Formula; Space group; System; Method; Remark; ¹³C Fermi contact term a [MHz]; Axial component b of the carbon-13 hyperfine tensor (A∥ = a + 2b) [MHz]
3C-SiC; F-43m; N on C's site next to a vacancy of Si, 3C polytype, charge 0, spin 3/2, about C3v symmetry, nucleus: C with 4 Si at 1.88 to 1.90 Å, 2.91 Å from the atom with the most spin, mean of 3 alike; r²SCAN on HSE06 geometries; "a state with opposed spins is lower; not HSE06's ground state; in a test radical the isotropic part was over 25% off the all-electron value"; 7.16; 1.75